Computed values

V_O+H near the interface of Al2O3 and As-terminated In0.5Ga0.5As(001), 1.8 Å deep in a-Al2O3 from interface 1 (top As-terminated (001) surface of In0.5Ga0.5As) by r²SCAN (remark: one site in one model; not checked against measurements) -> H binding energy (positive if bound) relative to interstitial H 5.0 Å into amorphous Al2O3, Fermi level at the VBM of In0.5Ga0.5As 0.83 eV, binding energy of H relative to an interstitial H 5.0 Å into the amorphous Al2O3, EF at the In0.5Ga0.5As midgap (positive = bound) 0.64 eV, Eb (>0 bound) vs. interstitial H at 5.0 Å in a-Al2O3, EF = E_CBM(In0.5Ga0.5As) 0.45 eV